DFT results

crystal	space group	system	functional	remark	result
NbAl3	I4/mmm	point defect N(i), in 1 bar NH3 + 1 bar H2, provided no compound precipitates	r2SCAN+rVV10 on rescaled r2SCAN geometries	not checked against measurements	log10 of the equilibrium concentration of dissolved N in atoms per host atom at 100 °C -15.9; log10 of the equilibrium concentration of dissolved N in atoms per host atom at 400 °C -8.4; log10 of the equilibrium concentration of dissolved N in atoms per host atom at 800 °C -4.7
Ta	Im-3m	N at a vacancy trap site, equilibrium vacancies, 1 bar N2, compound formation excluded	r2SCAN+rVV10 on rescaled r2SCAN geometries	not checked against measurements	log10 of the equilibrium concentration of dissolved N in atoms per host atom at 800 °C -2.1